Simulation summary

formula	space group	case	method	result
CuPd$_6$Nb	P4/mmm	neutral $\mathrm{Cu_{Pd}}$ (next to 4 Cu and 8 Pd), 32-atom supercell	r2SCAN meta-GGA	average outward breathing displacement of the defect's nearest neighbours -0.020 Å; largest host-atom relaxation distance 0.035 Å
CrIr	Pmma	(100) surface, 8.3 Å film	DFT (PBEsol)	density of electronic states g(E) within roughly 0.2 eV on either side of the Fermi level 0.978 states/eV per atom